DFT results

Rb2SiH6 [Fm-3m]
functional: vdW-DF2
hole conductivity effective mass (directional harmonic mean): 1.520 m_0

InSe (indium selenide), sheet, uniaxially strained by +0.8% along a shortest lattice vector
functional: PBEsol+D3(BJ)
remark: doubtful
hole conductivity effective mass (directional harmonic mean): 3.782 m_0